DFT results

Q: What does DFT (r2SCAN) give for Br(Te) (site 1 of 2) in La8GeP3Te4 (space group R-3m, no. 166) (on 1 of 8 sublattice sites)?
A: The lattice constant a is 8.772 Å, the lattice constant c is 22.41 Å, the mean distance from the doped site to its 6 nearest neighbours is 3.288 Å and the change in volume per atom is -0.665 %.

Q: What does DFT (r2SCAN) give for Hf(Sr) (9-fold site) in n = 2 Ruddlesden–Popper Ti2Sr3O7 (8.33% Hf substitution)?
A: The lattice constant a is 3.900 Å, the lattice constant c is 20.29 Å, the mean distance from the doped site to its 9 nearest neighbours is 2.507 Å and the change in volume per atom is -0.379 %.